Simulation summary

We ran transition-state theory on r2SCAN+rVV10 on the reaction Hf(OtBu)4 → C16H35HfO4* + H* (by C-H scission; Hf(OtBu)4 = tetrakis(tert-butoxo)hafnium) at a full inhibitor layer of aniline (bound by aniline → C6H6N* + ½ H2; 5.4 per nm²) on Cu(111) (clean surface) (1.48 nm² slab cell, gas phase at 10 Pa) (remark: not checked against measurements; a surface atom is drawn up, over an unknown barrier; from a constrained structure, not a true saddle; with estimated vibrations) and found that its log10 of the prefactor of the reaction from the adsorbed state in s⁻¹ (250 °C) is 11.6 and its log10 of the rate constant of the reaction from the adsorbed state in s⁻¹ (250 °C) is -21.6.

We ran transition-state theory on r2SCAN+rVV10 on the reaction [C4H9S]* + HfCp(NMe2)3 → NMe2* + [C4H9S]Hf(C5H5)(NMe2)2 (HfCp(NMe2)3 = (cyclopentadienyl)tris(dimethylamido)hafnium) at a full inhibitor layer of butanethiol (bound by BuSH → C4H9S* + ½ H2; 5.7 per nm²) on Ru(0001) (clean surface) (1.57 nm² slab cell, gas phase at 10 Pa) (remark: not checked against measurements; a structure isn't fully relaxed; a surface atom is drawn up, over an unknown barrier; an inhibitor lifts off the surface, over an unknown barrier; from a constrained structure, not a true saddle; with estimated vibrations) and found that its log10 of the prefactor of the reaction from the adsorbed state in s⁻¹ (250 °C) is 8.4 and its log10 of the rate constant of the reaction from the adsorbed state in s⁻¹ (250 °C) is -51.6.

We ran transition-state theory on r2SCAN+rVV10 on the reaction Hf(MeCp)2Me(OMe) → Hf(MeCp)2Me* + OMe* (Hf(MeCp)2Me(OMe) = methoxo(methyl)bis(methylcyclopentadienyl)hafnium) on pristine TiN(100) (1.16 nm² slab cell, gas phase at 10 Pa) (remark: this method missed its lab check on sticking probabilities; with estimated vibrations) and found that its log10 of the prefactor of the reaction from the adsorbed state in s⁻¹ (250 °C) is 12.5 and its log10 of the rate constant of the reaction from the adsorbed state in s⁻¹ (250 °C) is 3.1.

When the reaction MoCl5 → MoCl4* + Cl* at a full inhibitor layer of bis(dimethylamino)dimethylsilane (bound by SiMe2(NMe2)2 → SiC4H12N* + C2H6N*; 1.3 per nm²), less one molecule per cell, on W(110) (clean surface) (1.48 nm² slab cell, gas phase at 10 Pa) is calculated with transition-state theory on r2SCAN+rVV10 (remark: not checked against measurements; with estimated vibrations), the log10 of the prefactor of the reaction from the adsorbed state in s⁻¹ (400 °C) is 13.2 and the log10 of the rate constant of the reaction from the adsorbed state in s⁻¹ (400 °C) is 9.5.

When the reaction O-H* + Hf(NMe2)4 → O-Hf(NMe2)3* + HNMe2 (Hf(NMe2)4 = tetrakis(dimethylamido)hafnium) at a full inhibitor layer of butylphosphonic acid (bound by BuPO3H2 + OH* → PC4H10O3* + H2O; 3.4 per nm²), less one molecule per cell, on a-SiO2 slab with 4.1 surface OH per nm² (1.45 nm² slab cell, gas phase at 10 Pa) is calculated with transition-state theory on r2SCAN+rVV10 (remark: not checked against measurements; a higher saddle may lie on the way; an unconfirmed saddle; one patch of a glass that a learned potential made; the slab has a lower form; with estimated vibrations), the log10 of the prefactor of the reaction from the adsorbed state in s⁻¹ (250 °C) is 13.1 and the log10 of the rate constant of the reaction from the adsorbed state in s⁻¹ (250 °C) is 9.1.

We ran transition-state theory on r2SCAN+rVV10 on the reaction O-[C3H9Si]* + Hf(NMe2)4 → O-Hf(NMe2)3* + [C3H9Si]NMe2 (Hf(NMe2)4 = tetrakis(dimethylamido)hafnium) at a full inhibitor layer of chlorotrimethylsilane (bound by SiMe3Cl + H* → SiC3H9* + HCl; 2.5 per nm²) on amorphous HfO2 with 6.7 OH per nm² (1.19 nm² cell, gas at 10 Pa) (remark: not checked against measurements; an unconfirmed saddle; one patch of a glass that a learned potential made; other bonds change too; with estimated vibrations) and found that its log10 of the prefactor of the reaction from the adsorbed state in s⁻¹ (250 °C) is 7.3 and its log10 of the rate constant of the reaction from the adsorbed state in s⁻¹ (250 °C) is -10.3.

We ran transition-state theory on r2SCAN+rVV10 on the reaction N-H* + Hf(MeCp)2Me(OMe) → N-Hf(MeCp)2Me* + MeOH (Hf(MeCp)2Me(OMe) = methoxo(methyl)bis(methylcyclopentadienyl)hafnium) at a full inhibitor layer of butanal (bound by butanal → C4H8O*; 0.9 per nm²) on amorphous Si3N4 with 4.3 NH2 and 4.3 NH per 100 Å² of surface (1.16 nm² slab cell, gas phase at 10 Pa) (remark: not checked against measurements; its edge-sharing tetrahedra may be unusually reactive; one patch of a glass that a learned potential made; the slab has a lower form; with estimated vibrations) and found that its log10 of the prefactor of the reaction from the adsorbed state in s⁻¹ (250 °C) is 10.5 and its log10 of the rate constant of the reaction from the adsorbed state in s⁻¹ (250 °C) is -0.5.

When the reaction Ru(dmpd)2 → C14H21Ru* + H* (by C-H scission; Ru(dmpd)2 = bis(2,4-dimethylpentadienyl)ruthenium) on native oxide of molybdenum, modeled as amorphous MoO3 with 4.1 OH per nm² (1.46 nm² slab cell, gas phase at 10 Pa) is calculated with transition-state theory on r2SCAN+rVV10 (remark: this method missed its lab check on sticking probabilities; a structure isn't fully relaxed; from a constrained structure, not a true saddle; includes a surface proton's move; its electronic state is in doubt; one patch of a glass that a learned potential made; with estimated vibrations), the log10 of the prefactor of the reaction from the adsorbed state in s⁻¹ (250 °C) is 12.6 and the log10 of the rate constant of the reaction from the adsorbed state in s⁻¹ (250 °C) is -5.5.

When the reaction MoCl5 → MoCl4* + Cl* at a full inhibitor layer of HCOOH (bound by HCOOH → CHO2* + ½ H2; 7.2 per nm²) on bare Mo(110) (1.54 nm² cell, gas at 10 Pa) is calculated with transition-state theory on r2SCAN+rVV10 (remark: not checked against measurements; each molecule is taken to wait as the bound ion; the adsorbed precursor is ionized, so this holds only at about one per cell; the inhibitors move aside, over an unknown barrier; with estimated vibrations), the log10 of the prefactor of the reaction from the adsorbed state in s⁻¹ (400 °C) is 12.0 and the log10 of the rate constant of the reaction from the adsorbed state in s⁻¹ (400 °C) is -3.3.

When the reaction O-H* + Mo(MeCp)(CO)2(NO) → O-Mo(CO)2(NO)* + MeCpH (Mo(MeCp)(CO)2(NO) = dicarbonyl(methylcyclopentadienyl)(nitrosyl)molybdenum) at a full inhibitor layer of aniline (bound by aniline + OH* → C6H6N* + H2O; 4.5 per nm²), less one molecule per cell, on amorphous Al2O3 with 7.2 OH per nm² (1.11 nm² cell, gas at 10 Pa) is calculated with transition-state theory on r2SCAN+rVV10 (remark: not checked against measurements; from a constrained structure, not a true saddle; one patch of a glass that a learned potential made; the slab has a lower form; with estimated vibrations), the log10 of the prefactor of the reaction from the adsorbed state in s⁻¹ (250 °C) is 11.7 and the log10 of the rate constant of the reaction from the adsorbed state in s⁻¹ (250 °C) is -33.5.

When the reaction Mo(cht)(CO)3 → C10H7MoO3* + H* (by C-H scission; Mo(cht)(CO)3 = tricarbonyl(cycloheptatriene)molybdenum) on model native oxide of Cu: Cu2O(100), bridging OH coverage 5.6 per nm² (1.43 nm² slab cell, gas phase at 10 Pa) is calculated with transition-state theory on r2SCAN+rVV10 (remark: this method missed its lab check on sticking probabilities; with estimated vibrations), the log10 of the prefactor of the reaction from the adsorbed state in s⁻¹ (250 °C) is 11.8 and the log10 of the rate constant of the reaction from the adsorbed state in s⁻¹ (250 °C) is -2.2.

When the reaction MoCl5 → MoCl4* + Cl* at a full inhibitor layer of acetic acid (bound by AcOH + OH* → C2H3O2* + H2O; 3.9 per nm²) on a-Ta2O5 slab with 4.7 surface OH per nm² (1.27 nm² slab cell, gas phase at 10 Pa) is calculated with transition-state theory on r2SCAN+rVV10 (remark: not checked against measurements; a lower path may exist; from a constrained structure, not a true saddle; one patch of a glass that a learned potential made; the reference layer relaxed to a lower form; the slab has a lower form; the top may be a constrained point on the way into the layer; with estimated vibrations), the log10 of the prefactor of the reaction from the adsorbed state in s⁻¹ (400 °C) is 12.5 and the log10 of the rate constant of the reaction from the adsorbed state in s⁻¹ (400 °C) is 2.0.